With DFT-r2SCAN, we obtain for a self-supporting film (orientation (100), thickness 1.13 nm) of HfN (No. 225) (5-layer slab) an optimized spacing between layers 1 and 2, counted from the top surface of 2.246 angstrom, an optimized spacing between layers 2 and 3, counted from the top surface of 2.253 angstrom and an optimized spacing between layers 3 and 4, counted from the top surface of 2.253 angstrom. Calculations on a self-supporting film (orientation (111), thickness 1.12 nm) of RuAl (No. 221) (13 atomic planes, Al termination on each side, ordered F adsorption on the top surface at 6.5 atoms nm⁻²) with DFT-r2SCAN yield an optimized spacing between layers 1 and 2, counted from the top surface of 0.747 angstrom, an optimized spacing between layers 2 and 3, counted from the top surface of 0.928 angstrom and an optimized spacing between layers 3 and 4, counted from the top surface of 0.804 angstrom.